DFT results

Task: estimate the DFT-r2SCAN result for La$_2$YInO$_6$ in P2$_1$/c.
Answer: energy separation between the two highest valence bands 0.00 eV